1. Ti-alloyed polar Pca2₁ ZrO<sub>2</sub> with Ti on 6.25% of cation sites, (111) layer biaxially strained by +3%, one Zr<sub>30</sub>Ti<sub>2</sub>O<sub>64</sub> quasirandom cell, no configurational averaging: r2SCAN+rVV10 (remark: the polar phase is strongly distorted) crystal density 5.756 g/cc, effective polar phonon wavenumber 248 1/cm
2. La,F-codoped polar orthorhombic ZrO<sub>2</sub> (Pca2₁) with La on 3.12% of cation sites and F on 1.56% of anion sites, relaxed lattice parameters and positions (zero stress), one Zr<sub>31</sub>LaO<sub>63</sub>F SQS, no configurational averaging: r2SCAN+rVV10 crystal density 6.041 g/cc, effective polar phonon wavenumber 299 1/cm